First-principles data

At the r2SCAN+rVV10 level, the (001) facet of BaSb2Te4 in Cmcm, #63 (remark: perhaps lowered by a distortion) shows a surface energy γ of 0.4 J/m2. At the r²SCAN level, the (112) facet of Hg2Pd5La in I4/mmm, #139 shows a surface energy γ of 1.0 J/m2.